compound	space group	system	functional	remark	result
alpha-PbO2	Pbcn	In substituting for Pb, 1 in 8	r²SCAN	-	total spin magnetic moment of the cell 1.041 Bohr magnetons; largest atomic spin magnetic moment 0.473 Bohr magnetons
CaV₂O₅	Pmmn	Se incorporated on the vanadium sublattice (Se_V), 1-in-8 replacement	GGA-PBEsol	-	total spin magnetic moment of the cell 1 Bohr magnetons; largest atomic spin magnetic moment 0.755 Bohr magnetons
WCl₄	C2/m	neutral W vacancy defect (VW), 40 atoms per supercell	PBEsol+SOC	doubtful	total spin magnetic moment of the cell 0.322 Bohr magnetons; largest atomic spin magnetic moment 0.075 Bohr magnetons; largest orbital moment magnitude on any atom 0.006 Bohr magnetons
rhombohedral LaGaO₃	R3̄c	Eu incorporated on the La sublattice (EuLa), doped with 25% europium	GGA-PBEsol	-	total spin magnetic moment of the cell 6 Bohr magnetons; largest atomic spin magnetic moment 6.097 Bohr magnetons
stannite Cu2CdSiTe4	I-42m	Fe substituting for Cu, 1 in 8	GGA-PBEsol	-	total spin magnetic moment of the cell 3.002 Bohr magnetons; largest atomic spin magnetic moment 2.463 Bohr magnetons
Cu₂InAlO₄	C2/m	neutral Cu vacancy defect (VCu) (site 1 of 3), 32 atoms per supercell	r²SCAN	-	total spin magnetic moment of the cell 1 Bohr magnetons; largest atomic spin magnetic moment 0.170 Bohr magnetons
Sr3Al2As4	C2/c	Ni substituting for Al, 1 in 8	r2SCAN+rVV10	-	total spin magnetic moment of the cell 1 Bohr magnetons; largest atomic spin magnetic moment 0.863 Bohr magnetons
Ba2CoReO6	Fm-3m	Ta substituting for Re, 1 in 4	BLYP	not the ground state	total spin magnetic moment of the cell 10 Bohr magnetons; largest atomic spin magnetic moment 2.456 Bohr magnetons
thortveitite-type Mn2P2O7	C2/m	Bi substituting for Mn, 1 in 8	r²SCAN	not the ground state	total spin magnetic moment of the cell 36 Bohr magnetons; largest atomic spin magnetic moment 4.468 Bohr magnetons
GaAl₄B₃N₈	Cm	neutral N vacancy defect (VN) (site 3 of 8), 32 atoms per supercell	r²SCAN	-	total spin magnetic moment of the cell 1 Bohr magnetons; largest atomic spin magnetic moment 0.058 Bohr magnetons
MgSiO₃ post-perovskite	-	Ag incorporated on the Mg sublattice (AgMg), 1-in-12 replacement	GGA-PBEsol	-	total spin magnetic moment of the cell 1 Bohr magnetons; largest atomic spin magnetic moment 0.405 Bohr magnetons
Rb₂FeSe₂O₆	R3̄m	neutral Fe-on-Se antisite (FeSe), 44 atoms per supercell	r²SCAN	-	total spin magnetic moment of the cell 22 Bohr magnetons; largest atomic spin magnetic moment 3.748 Bohr magnetons